- Sn3Se2Te (P-3m1, #164), on the lattice of Ge3Se2Te: HSE06 theoretical electronic band gap 0.00 eV
- Hf2Zr2CN3 (P3m1, #156), at 1.5 GPa: r²SCAN theoretical electronic band gap 0.00 eV
- Ag2AuSb4 (C2/m, #12), +1% biaxial strain in the (001) plane, other dimensions held: r²SCAN theoretical electronic band gap 0.00 eV
- Li2CdGeSe2Te2 (C2, #5): PBEsol theoretical electronic band gap 1.18 eV
- Mg3CdPbSeTe4 (Cm, #8): DD-RSH-CAM theoretical electronic band gap 2.52 eV
- Rh3Ni3Ru2Al8 (P4/mmm, #123), P4/mmm order with 83% unlike pairs: r²SCAN+rVV10 theoretical electronic band gap 0.00 eV
- ordered Cs1.5Rb0.5Se (I-42d, #122): HISS+SOC theoretical electronic band gap 2.84 eV
- ordered Ge0.8Si0.2C (R3m, #160), at 8 GPa: optB88-vdW theoretical electronic band gap 0.00 eV